Compound & System & Theory & Remark & ΔE_seg for the most stable segregation site, bulk Mo substitutional reference (negative = attractive) [eV] \\
\hline
lanthanum solute at the Σ3[1-10](112) symmetrical tilt grain boundary in body-centered cubic molybdenum & areal solute density 1/0.73 nm⁻² & RPBE & the same calculation in r2SCAN missed its lab check & -0.46 \\